First-principles data

At the r2SCAN+rVV10 level, Li5O5Sb in C2/m shows a magnetization M of 0.00 μB per atom.
At the r2SCAN level, AgAl3Sb2Te2 in P-4m2 shows a magnetization M of 0.00 μB per atom.
According to r2SCAN, C4DyTb in C2/m (remark: 4f moments left out) has a magnetization M of 0.00 μB per atom.
According to r2SCAN+U, CrO6SbY in P-31c has a magnetization M of 0.22 μB per atom.
At the r2SCAN+rVV10 level, NbSi in Cmcm shows a magnetization M of 0.00 μB per atom.
At the r2SCAN level, GaRh7 in Fm-3m shows a magnetization M of 0.00 μB per atom.
At the r2SCAN+rVV10 level, Ta5W2 in R-3m shows a magnetization M of 0.00 μB per atom.
According to r2SCAN, CoThY2 in Pnma (remark: the magnetic order is undecided) has a magnetization M of 0.20 μB per atom.
At the HSE06 level, Mg2SnGeN4 in Pmn21 shows a magnetization M of 0.00 μB per atom.
At the r2SCAN level, HfSbSc in P4/nmm shows a magnetization M of 0.00 μB per atom.
According to HSE06+D3, ordered Hf0.5Zr0.5S3 in Pm has a magnetization M of 0.00 μB per atom.
According to r2SCAN, Mo3Ta5 in P4/mmm has a magnetization M of 0.00 μB per atom.